Computed values

Crystal, System, Theory, Remark, Result
polar o-Hf0.5Zr0.5O2 with 12.5% of the cations replaced by Ga and 3.12% of the O sites left vacant as compensation, "in-plane lattice fixed to the polar phase's (111) plane at -2% biaxial strain, most stable orientation of this phase, one Hf14Zr14Ga4O62 special quasirandom structure", r²SCAN+rVV10, the best-oriented polar phase is strongly distorted, effective coordination number of Ga 5.0; mean interatomic distance from Ga to its bonded neighbors 1.946 Å; effective coordination number of Hf 6.4; mean interatomic distance from Hf to its bonded neighbors 2.108 Å; effective coordination number of Zr 6.4; mean interatomic distance from Zr to its bonded neighbors 2.120 Å
"calcium and zirconium co-doped GaN, hexagonal BN-like polymorph with planarity enforced, 8.33% and 8.33% of cation sites respectively", "-2% biaxial strain relative to the wurtzite phase's (0001) plane, one Ga40Ca4Zr4N48 SQS cell", r²SCAN+rVV10, -, effective coordination number of Ga 3.2; mean interatomic distance from Ga to its bonded neighbors 1.849 Å; effective coordination number of Ca 4.1; mean interatomic distance from Ca to its bonded neighbors 2.213 Å; effective coordination number of Zr 4.0; mean interatomic distance from Zr to its bonded neighbors 2.045 Å
"zinc-blende-type GaN alloyed with Ca and Sn at cation fractions of 12.5% and 12.5%, respectively", "stress-free, Ga36Ca6Sn6N48 SQS supercell, one configuration", r²SCAN+rVV10, -, effective coordination number of Ga 3.9; mean interatomic distance from Ga to its bonded neighbors 1.959 Å; effective coordination number of Sn 4.0; mean interatomic distance from Sn to its bonded neighbors 2.060 Å; effective coordination number of Ca 4.0; mean interatomic distance from Ca to its bonded neighbors 2.257 Å
"calcium and titanium co-doped GaN, hexagonal BN-like polymorph with planarity enforced, 8.33% and 8.33% of cation sites respectively", "-2% biaxial strain relative to the wurtzite phase's (0001) plane, one Ga40Ca4Ti4N48 SQS cell", r²SCAN+rVV10, -, effective coordination number of Ga 3.1; mean interatomic distance from Ga to its bonded neighbors 1.836 Å; effective coordination number of Ca 3.9; mean interatomic distance from Ca to its bonded neighbors 2.174 Å; effective coordination number of Ti 3.7; mean interatomic distance from Ti to its bonded neighbors 1.896 Å
Ga-doped monoclinic Hf0.75Zr0.25O2 (P21/c) with Ga on 12.5% of cation sites and charge-compensating vacancies on 3.12% of O sites, "stress-free, Hf21Zr7Ga4O62 SQS supercell, one configuration", r²SCAN+rVV10, -, effective coordination number of Ga 5.2; mean interatomic distance from Ga to its bonded neighbors 1.969 Å; effective coordination number of Hf 6.4; mean interatomic distance from Hf to its bonded neighbors 2.109 Å; effective coordination number of Zr 6.5; mean interatomic distance from Zr to its bonded neighbors 2.132 Å
tetragonal (P42/nmc) HfO2 with Ga on 9.38% of the cation sites and V on 9.38% of the cation sites, "stress-free, one quasi-random Hf26Ga3V3O64 cell", r²SCAN+rVV10, "the tetragonal cell is distorted, and is tetragonal only on average", effective coordination number of Ga 4.0; mean interatomic distance from Ga to its bonded neighbors 1.874 Å; effective coordination number of Hf 6.3; mean interatomic distance from Hf to its bonded neighbors 2.113 Å; effective coordination number of V 4.6; mean interatomic distance from V to its bonded neighbors 1.798 Å